Simulation summary

Crystal & Space group & System & Theory & ²⁷Al C$_Q$ [MHz] & Voronoi spin population of the atom [electrons] \\
\hline
wurtzite AlN & P63mc & Ca on Al's site next to Li on Al's site, charge -2, spin 1/2, about Cs symmetry, nucleus: Al with 4 N at 1.83 to 1.90 Å, 1.83 Å from the atom with the most spin, mean of 2 alike & DD-PBE0 on HSE06 geometries & -4.36 & 0.000 \\
theta-alumina & C2/m & v$_{\mathrm{Al}}$-N$_{\mathrm{O}}$ complex, charge -3, spin 1/2, on the Al site with 4 O at a mean 1.77 Å and the O site with 3 Al at a mean 1.83 Å, about Cs symmetry, nucleus: Al with 4 O at 1.76 to 1.83 Å, 2.47 Å from the atom with the most spin, mean of 2 alike & DD-PBE0 on HSE06 geometries & -9.62 & -0.004 \\